Computed values

Crystal & Space group & Method & Result \\
\hline
MgAlB14 & Imma & r2SCAN & worst-axis resistivity scaling figure of merit ρ$_0$ × λ 62.9 ×10⁻¹⁶ Ω m² \\
Hf$_5$Fe$_6$Al & #71 & r2SCAN & worst-axis resistivity scaling figure of merit ρ$_0$ × λ 28.5 ×10⁻¹⁶ Ω m² \\
KOs$_2$O$_6$ & #2 & r2SCAN & worst-axis resistivity scaling figure of merit ρ$_0$ × λ 72.1 ×10⁻¹⁶ Ω m² \\
TiFeCo2 & P4/mmm & r2SCAN & worst-axis resistivity scaling figure of merit ρ$_0$ × λ 13.0 ×10⁻¹⁶ Ω m²; current spin polarisation P 48 % \\
CePdSb$_2$ & #129 & r2SCAN & worst-axis resistivity scaling figure of merit ρ$_0$ × λ 60.4 ×10⁻¹⁶ Ω m² \\
VS$_2$ & #166 & r2SCAN+rVV10 & worst-axis resistivity scaling figure of merit ρ$_0$ × λ 651 ×10⁻¹⁶ Ω m²; current spin polarisation P -40 % \\
V$_{12}$CuGa$_3$ & #47 & r2SCAN & worst-axis resistivity scaling figure of merit ρ$_0$ × λ 23.4 ×10⁻¹⁶ Ω m² \\
MnVTe$_3$ & #11 & r2SCAN+rVV10 & worst-axis resistivity scaling figure of merit ρ$_0$ × λ 53.0 ×10⁻¹⁶ Ω m²; current spin polarisation P 94 % \\
DyFe2Ge2 & I4/mmm & r2SCAN & worst-axis resistivity scaling figure of merit ρ$_0$ × λ 20.4 ×10⁻¹⁶ Ω m²; current spin polarisation P 65 % \\
Mg$_6$PdIn$_5$ & #65 & r2SCAN & worst-axis resistivity scaling figure of merit ρ$_0$ × λ 13.5 ×10⁻¹⁶ Ω m² \\
Sc$_2$Co$_5$Zn$_5$ & #47 & r2SCAN & worst-axis resistivity scaling figure of merit ρ$_0$ × λ 22.6 ×10⁻¹⁶ Ω m²; current spin polarisation P 60 % \\
CaPd$_4$Zn$_2$Al & #166 & r2SCAN & worst-axis resistivity scaling figure of merit ρ$_0$ × λ 17.8 ×10⁻¹⁶ Ω m² \\
Cr4SnTe8 & R-3m & r2SCAN+rVV10 & worst-axis resistivity scaling figure of merit ρ$_0$ × λ 90.1 ×10⁻¹⁶ Ω m²; current spin polarisation P -6 % \\
NbVNiIr & #47 & r2SCAN & worst-axis resistivity scaling figure of merit ρ$_0$ × λ 11.9 ×10⁻¹⁶ Ω m² \\
Rh$_2$SrBaGe$_2$ & P4mm, No. 99 & r2SCAN+rVV10 & worst-axis resistivity scaling figure of merit ρ$_0$ × λ 32.3 ×10⁻¹⁶ Ω m² \\
Hf$_3$Zr$_3$ZnSb$_2$ & #189 & r2SCAN & worst-axis resistivity scaling figure of merit ρ$_0$ × λ 78.8 ×10⁻¹⁶ Ω m² \\